DD-PBE0 on HSE06 geometries gives silicon incorporated on the hafnium sublattice paired with an oxygen-site vacancy in polar orthorhombic HfO2 (Pca21) (charge -3, spin 1/2, on the O site with 3 Hf at a mean 2.10 Å, about C1 symmetry, nucleus: O with 3 Hf at 2.06 to 2.11 Å, 2.93 Å from the atom with the most spin) (remark: the electron may be partly the host's own) a ¹⁷O isotropic hyperfine coupling constant of -15.8 MHz, an A_dip(¹⁷O) (A∥ = A_iso + 2A_dip) of -1.41 MHz and a Voronoi atomic spin population ρ of 0.022 electrons.
HSE06 gives zinc incorporated on the aluminum sublattice paired with zinc incorporated on the aluminum sublattice in alpha-Al2O3 (R-3c) (charge 0, spin 1, about Ci symmetry, nucleus: O with 3 Al at 1.83 to 1.94 Å and 1 Zn at 1.91 Å, 3.01 Å from the atom with the most spin, mean of 2 alike) (remark: HSE06, which gave the structure, may spread the hole too far) a ¹⁷O isotropic hyperfine coupling constant of -3.63 MHz, an A_dip(¹⁷O) (A∥ = A_iso + 2A_dip) of -3.74 MHz, a CQ(¹⁷O) of 2.40 MHz, an asymmetry of the EFG tensor of 0.53, a Voronoi atomic spin population ρ of 0.041 electrons and a s contribution to the site's PAW-sphere spin magnetisation of 0.001 electrons.